Within SevenNet-0 (machine-learned potential), CsTiSSe (No. 25) is found to have a min. optical phonon freq. at Γ (imag. as negative) of 45.02 cm⁻¹.
Ta2ZnSn (Pmmm) (-0.8% biaxial strain in the (001) plane) was studied in PET-OMAD-S (machine-learned potential), where its min. optical phonon freq. at Γ (imag. as negative) equals 33.35 cm⁻¹.
Within SevenNet-l3i5 (machine-learned potential), H₂CdGeO₄ (No. 6) is found to have a min. optical phonon freq. at Γ (imag. as negative) of 101.3 cm⁻¹.
CoNiSi₄ (No. 123) (ε_biax = +2% in the (001) plane) was studied in PET-MAD-S 1.6 (machine-learned potential), where its min. optical phonon freq. at Γ (imag. as negative) equals 185.8 cm⁻¹.